Calculated properties

1. vanadium aluminum carbide (V2AlC) (P6_3/mmc), chlorine trapped by the vanadium vacancy, Cl adjacent to 3 V, after one lattice Al hops into the V vacancy, counting the cost of creating the vacancy, Cl2 gas as Cl source, pure V as sink for the removed atom: r2SCAN+rVV10 on rescaled r2SCAN geometries (remark: not checked against measurements) heat of solution without zero-point correction 3.33 eV, energy of dissolution (r2SCAN ZPVE included) 3.37 eV